DFT results

the antipolar Pbca phase of ZrO2 with Sc substituted on 12.5% of the cation sites and 3.12% of the O sites vacant for charge compensation (polar-phase (111) in-plane lattice, ε_∥ = +2%, this phase in its lowest-energy epitaxial orientation, single quasirandom Zr28Sc4O62 supercell) was studied in r2SCAN+rVV10, where its volume per cation equals 34.35 Å3 and its average in-plane normal stress, (σ_1 + σ_2)/2, tension positive equals 6.2 GPa.
zb Al0.67Sc0.33N with 4.17% anion substitution by P (no applied stress, one SQS realization with cell contents Al32Sc16P2N46) was studied in r2SCAN+rVV10, where its volume per cation equals 23.92 Å3.
Be-Sn co-doped wurtzite AlN with 12.5% Be and 12.5% Sn on the cation sites (fully relaxed, one Al36Be6Sn6N48 SQS, uniform switching through the layered hexagonal (P6_3/mmc) structure) was studied in r2SCAN+rVV10, where its cell volume per cation at the saddle point equals 20.27 Å3, its c/a ratio at the saddle point equals 1.324 and its calculated bandgap (at the transition state) equals 1.84 eV.
zb ZnO with 4.17% anion substitution by Se (Zn48O46Se2 cell at its equilibrium lattice parameters) was studied in r2SCAN+rVV10, where its volume per cation equals 24.03 Å3.